Computed values

[r2SCAN+SOC] NbAu (space group Cmme), W(Nb), substitution level 1/16 (remark: doubtful: it includes the strain energy of another functional's geometry): substitution energy E_sub = 0.80 eV